Computed values

| Formula | Space group | Method | Remark | Enthalpy of mixing ΔH_mix from the F222 end members TiNbSi4 and ZrNbSi4 [meV atom⁻¹] |
|---|---|---|---|---|
| ZrTiNb2Si8 | C222 | optB88-vdW | doubtful: it includes the strain energy of another functional's geometry | 2.417 |